Simulation summary

crystal	symmetry	case	theory	remark	result	expt.
HfZrRuN3	P3m1	-	DFT (r2SCAN)	-	density ρ 10.35 g/cm³; ⟨dNN⟩ 2.202 Å; a 3.263 Å; lattice constant c 7.183 Å; average distance from the Ru site to its 6 nearest neighbors 2.159 Å	-
Zr3NiCu2Al3	P-62m	-	DFT (r2SCAN)	-	electron-phonon resistivity at 300 K 59 uOhm cm	-
zinc-blende AlAs	F-43m	-0.75% biaxial strain in the (110) plane	DFT (r2SCAN)	-	calculated E_gap 1.7 eV	unstrained AlAs (zincblende, F-43m): band gap = 2.15 eV (298 K)
TiSi3C4	P3m1	at 2.5 GPa	GLLB-SC	-	calculated minimum direct energy gap 2.259 eV	-
In2Ga3AsBi4	R3m	-	AM05	doubtful: it includes the strain energy of another functional's geometry	formation energy 0.0 eV/atom	-
Ti3Zn2Ga	P4/mmm	(001) biaxial strain, ε∥ = +1.5%, ε⊥ = 0	hybrid DFT (HSE06)	-	calculated E_gap 0.0 eV	-
Ca2HfTaN4	P2/m	-	DFT (PBEsol)	-	electron-phonon resistivity at 300 K 25 uOhm cm	-
LaTiCu2Ga	I-4m2	-	r2SCAN+SOC	-	formation energy -0.3 eV/atom	-